DFT results

compound & space group & method & remark & enthalpy of formation [eV atom⁻¹] \\
\hline
triclinic Ag$_{2}$HgGeS$_{2}$TeSe & P1 & r²SCAN & - & -0.24 \\
tetragonal Fe$_{4}$Sn$_{3}$ & I4/mmm & r²SCAN+rVV10 & - & 0.17 \\
monoclinic InAl$_{2}$NSb$_{2}$ & Cm & r²SCAN & - & -0.30 \\
Rh6ZnAgGa4 & I4/mmm & HSE & - & -0.73 \\
cubic Sr$_{6}$Pb$_{2}$SO & Fm$\bar{3}$m & HSE & - & -1.36 \\
rhombohedral Ta$_{2}$ZnC & R$\bar{3}$m & PET-MAD-S 1.6 (machine-learned potential) & - & -0.47 \\
trigonal InGa$_{3}$P$_{3}$Sb & P3m1 & HSE & - & -0.33 \\
orthorhombic Ca$_{3}$SiF$_{2}$ & Cmcm & HSE & - & -2.20 \\
MnRhPtAl & F-43m & RPA@PBEsol & doubtful: it includes the strain energy of another functional's geometry & -0.80 \\
trigonal Hf$_{2}$VS$_{2}$Se$_{4}$ & P3m1 & rVV10 & - & -1.14 \\
orthorhombic Ti$_{2}$TaAl$_{5}$ & Pmmm & GGA-PBEsol & - & -0.38 \\
orthorhombic CoMn$_{3}$B$_{2}$ & Fmm2 & optB86b-vdW & doubtful: it includes the strain energy of another functional's geometry & -0.32 \\
trigonal ordered Zn$_{0.625}$Hg$_{0.375}$S & P3m1 & GGA-PBEsol & - & -0.56 \\
monoclinic In$_{2}$BNAs$_{2}$ & Cm & GGA-PBEsol & - & -0.02 \\
Sc6B2InSn & Fm-3m & rSCAN & doubtful: it includes the strain energy of another functional's geometry & -0.61 \\
trigonal SrInBi & P3m1 & WC & - & -0.57 \\
monoclinic CsAlSe$_{3}$ & Cc & AM05 & - & -0.99 \\
monoclinic ZnCdInPN$_{4}$ & Pc & r²SCAN & - & -0.32 \\
Ba2Zn2BiSbF2 & P4mm & MS0 & - & -1.82 \\
SnGeS2 & Pm & rVV10 & - & -0.48 \\
monoclinic Zn$_{2}$Sn$_{2}$P$_{3}$Sb & C2 & r²SCAN & - & -0.20 \\
tetragonal ZrTiZn & I4mm & HSE & doubtful: it includes the strain energy of another functional's geometry & -0.15 \\
tetragonal CdSnGe$_{2}$As$_{4}$ & I$\bar{4}$ & HSE & - & 0.05 \\
tetragonal HgZnSn$_{2}$Bi$_{4}$ & I$\bar{4}$ & r²SCAN & - & 0.09 \\